Calculated properties

1. WTi3Si2Ge2 [Pmmm]: HSE (remark: doubtful: it includes the strain energy of another functional's geometry) formation energy -0.3 eV atom⁻¹
2. W-Ir compound W3Ir5 [Amm2]: GGA-PBEsol formation energy -0.3 eV atom⁻¹
3. Mg2Hg4Se3S3 [P1]: PET-OMAD-S (machine-learned potential) formation energy -0.6 eV atom⁻¹
4. Ti-Pd-Pt compound Ti6PdPt [Pm-3]: SCAN+rVV10 formation energy -0.7 eV atom⁻¹
5. TiNbGaC [P63mc]: GGA-PBEsol formation energy -0.8 eV atom⁻¹
6. palladium cobalt indium antimonide (PdCo2InSb) [P3m1]: r²SCAN formation energy 0.0 eV atom⁻¹
7. gallium aluminum oxide (GaAlO3) [R3c]: GGA-PBEsol formation energy -2.5 eV atom⁻¹
8. magnesium lanthanum silicide (Mg2LaSi2) [P4/mmm]: HSE formation energy -0.5 eV atom⁻¹
9. TiMoPtAl5 [Pmm2]: r²SCAN formation energy -0.5 eV atom⁻¹
10. CdZnTe2 [P-4m2]: MACE-MPA-0 (machine-learned potential) formation energy -0.5 eV atom⁻¹
11. cesium lithium zirconium fluoride (CsLiZrF6) [P312]: MS-PBEl formation energy -3.4 eV atom⁻¹
12. zinc molybdenum nitride (ZnMoN2) [P63/mmc]: WC (remark: doubtful: it includes the strain energy of another functional's geometry) formation energy -0.4 eV atom⁻¹
13. BeZn3S3Te [P3m1]: LDA (remark: doubtful: it includes the strain energy of another functional's geometry) formation energy -0.7 eV atom⁻¹
14. Hf5Au [P4/mmm]: MACE-MPA-0 (machine-learned potential) formation energy -0.2 eV atom⁻¹
15. Al3InNP2As [Pm]: LDA formation energy -0.5 eV atom⁻¹
16. V4Rh4Zn3In [I4mm]: optPBE-vdW (remark: doubtful: it relaxed to a cell whose proportions differ from the given one's by over 8%) formation energy -0.3 eV atom⁻¹